Si: the Si(001) surface with 1 O, 1 Si and 1 H added, structure f5dd26
functional: PBEsol
net change in energy since the start: 1.23 eV

RbCdAlF<sub>6</sub> (rubidium cadmium aluminum fluoride) (F-43m, no. 216)
functional: r2SCAN
enthalpy of formation: -3.2 eV atom⁻¹

BeNiF<sub>6</sub> (beryllium nickel fluoride) (P-1, no. 2), (001) surface plane
functional: HSE06, with the vacuum from r2SCAN+rVV10
ionization potential from the HSE06 hybrid functional: 11.93 eV
E<sub>vac</sub> − E<sub>C</sub> (HSE06): 8.61 eV

copper zinc silicon selenide (Pnma, no. 62)
functional: r2SCAN+rVV10
ρ: 5.25 g/cc
E<sub>compound</sub> − E<sub>competing</sub> phases: 33 meV per atom
E<sub>coh</sub> per atom: 3.64 eV atom⁻¹
lab value: Cu2ZnSiSe4 (orthorhombic wurtz-stannite, Pmn21): density = 5.25 g/cm³ (calculated from X-ray cell)

CaCdClF<sub>3</sub> (P4/nmm, no. 129)
functional: r2SCAN+rVV10
ρ: 4.67 g/cc
E<sub>compound</sub> − E<sub>competing</sub> phases: 35 meV per atom
E<sub>coh</sub> per atom: 4.35 eV atom⁻¹

CrVO4-type thallium(III) phosphate
functional: HSE06
computed E<sub>g</sub> (direct): 2.98 eV

intermetallic Mg<sub>3</sub>Pt<sub>4</sub>Hg (P4/mmm, no. 123), (001) surface plane
functional: r2SCAN
vacuum work function: 4.5 eV

intermetallic LiY<sub>2</sub>Ru (Amm2, no. 38)
functional: r2SCAN+rVV10
ρ: 5.46 g/cc
E<sub>compound</sub> − E<sub>competing</sub> phases: 183 meV per atom
E<sub>coh</sub> per atom: 4.30 eV atom⁻¹
electronic density of states at the Fermi level N(E<sub>F</sub>): 0.61 per eV per atom

HfTiSe<sub>4</sub> (hafnium titanium selenide) (P2/m, no. 10)
functional: optB86b-vdW
total magnetic moment per atom: 0.0 μB per atom

MoFeO4Cl (P4/nmm)
functional: r2SCAN+U+rVV10
total magnetic moment per atom: 0.0 μB per atom

uranyl metavanadate (C2/m, no. 12)
functional: r2SCAN+rVV10
total magnetic moment per atom: 0.0 μB per atom

K<sub>2</sub>NaTlV<sub>2</sub>O<sub>6</sub>F<sub>2</sub> (P-3m1, no. 164)
functional: BEEF-vdW
computed band gap: 3.5 eV